Simulation summary

one Cr atom on free-standing graphene with a six-atom hole (one ring) whose 6 rim atoms each carry one H, where it lands by r2SCAN+rVV10 (remark: this method missed its lab check) => distance of the atom from the monolayer mid-plane 1.87 Å
single V atom on free-standing ML 1T-HfSe$_2$ with a top-bottom Se vacancy pair at the shortest possible separation, at the top of the penetration barrier by r2SCAN+rVV10 (remark: the top is a crossing of two electronic states) => distance of the atom from the monolayer mid-plane 0.03 Å, Bader charge of V 0.61 e, closest V–Se distance 2.66 Å, closest V–Hf distance 2.81 Å, ΔE$_{def}$(sheet) 0.67 eV
one Cu atom on a free-standing 1H-NbS$_2$ monolayer with a top-bottom S vacancy pair at the closest possible separation, at the top of the penetration barrier by rev-vdW-DF2 => distance of the atom from the monolayer mid-plane 0.04 Å, Bader charge of Cu -0.47 e, Hirshfeld-partitioned spin magnetization on Cu 0.00 μ_B, spin moment of the whole cell (N↑ − N↓) 0 μ_B, closest Cu–Nb distance 2.41 Å, ΔE$_{def}$(sheet) 0.90 eV
one Ir atom on defect-free freestanding single-layer 1H-MoS$_2$, at the top of the penetration barrier by r2SCAN+rVV10 => distance of the atom from the monolayer mid-plane 0.67 Å, Bader charge of Ir 0.05 e, Hirshfeld-partitioned spin magnetization on Ir 0.29 μ_B, spin moment of the whole cell (N↑ − N↓) 1 μ_B, closest Ir–S distance 2.27 Å, closest Ir–Mo distance 2.46 Å
one Sb adatom on free-standing monolayer 1H-MoS$_2$ with a 21.8° pentagon-heptagon tilt boundary containing Mo-Mo bonds, as adsorbed by r2SCAN+rVV10 (remark: this method missed its lab check) => distance of the atom from the monolayer mid-plane 2.30 Å
single Hf adatom on suspended graphene containing a H-passivated divacancy, one H on each of its 4 edge atoms, at the lowest-energy site by r2SCAN+rVV10 (remark: a lower state that displaces an atom of the sheet isn't counted) => distance of the atom from the monolayer mid-plane 0.85 Å, Bader charge of Hf 1.85 e, Hirshfeld-partitioned spin magnetization on Hf 0.00 μ_B, spin moment of the whole cell (N↑ − N↓) 0 μ_B, closest Hf–C distance 2.23 Å
one Rh atom on free-standing pristine monolayer 1H-TaS2, where it lands by rev-vdW-DF2 (remark: the same calculation in r2SCAN+rVV10 missed its lab check) => distance of the atom from the monolayer mid-plane 1.75 Å
one Ne atom on free-standing graphene with a divacancy, permeation TS by r2SCAN+rVV10 => guest–midplane distance 0.00 Å, lateral dist. to defect center 0.00 Å, Bader charge on Ne -0.06 e, minimum interatomic distance d$_{min}$ between guest neon and the sheet's carbon 1.99 Å, aperture widening (avg. in-plane shift of nearest atoms away from guest) 0.16 Å, largest shift in position of a sheet atom 0.40 Å